Computed values

rutile-structured TiO2 with 2 gallium substituted for titanium and 1 missing oxygen atom per 8 formula units, lowest-energy arrangement considered, (101) film with in-plane lattice parameters fixed to those of SnO2, SG P1 / LDA (remark: not checked against measurements; for one orientation of the dopants; the film keeps a shear from its dopants' order) / in-plane misfit strain from the basal lattice constant (tensile positive): 3.85 % / εin-plane imposed through lattice constant c (tensile strain positive): 8.36 %